First-principles data

We ran PBEsol, from the optical spectrum on BaPd$_2$Pb$_2$ (P4/nmm) (wavelength: 532, thickness: 10) and found that its plasma frequency of the Drude term is 4.25 eV.

We ran r2SCAN, from the optical spectrum on Li$_4$Zn$_3$Ga (P-4m2) and found that its plasma frequency of the Drude term is 6.96 eV.

When Li9Hg (R-3m) is calculated with r2SCAN, from the optical spectrum, the plasma frequency of the Drude term is 5.60 eV.

When LuBe$_{13}$ (Fm-3c) is calculated with r2SCAN, from the optical spectrum, the plasma frequency of the Drude term is 4.27 eV.

We ran PBE, from the optical spectrum on MgNbPt (F-43m) (wavelength: 633, thickness: 10) and found that its plasma frequency of the Drude term is 4.02 eV.

We ran PBEsol, from the optical spectrum on ZnAl (P-6m2) (wavelength: 633, thickness: 10) and found that its plasma frequency of the Drude term is 9.86 eV.

When Ti4O5 (I4/m) is calculated with r2SCAN+rVV10, from the optical spectrum, the plasma frequency of the Drude term is 4.68 eV.

We ran r2SCAN+rVV10, from the optical spectrum on Ti$_6$C$_3$O$_4$ (R-3m) (wavelength: 633, thickness: 10) and found that its plasma frequency of the Drude term is 3.79 eV.

When SnTaS2 (P63/mmc) is calculated with r2SCAN+rVV10, from the optical spectrum, the plasma frequency of the Drude term is 4.34 eV.

We ran r2SCAN+rVV10, from the optical spectrum on TlGeH (P-3m1) and found that its plasma frequency of the Drude term is 4.12 eV.

When Na$_2$HgBi (Fm-3m) is calculated with r2SCAN+rVV10, from the optical spectrum, the plasma frequency of the Drude term is 5.09 eV.

We ran PBEsol, from the optical spectrum on Mg$_3$In (I4/mmm) (wavelength: 300, thickness: 10) and found that its plasma frequency of the Drude term is 8.16 eV.

We ran r2SCAN+rVV10, from the optical spectrum on BaNiSi (Pnma) and found that its plasma frequency of the Drude term is 1.87 eV.

When MgCuGa$_2$ (Cmcm) is calculated with r2SCAN, from the optical spectrum, the plasma frequency of the Drude term is 6.38 eV.

We ran r2SCAN, from the optical spectrum on Ba$_5$Mg$_{44}$P$_{10}$ (Cmmm) (wavelength: 800, thickness: 10) and found that its plasma frequency of the Drude term is 4.14 eV.

We ran r2SCAN, from the optical spectrum on BaCd$_2$Pb$_2$ (I4/mmm) and found that its plasma frequency of the Drude term is 3.72 eV.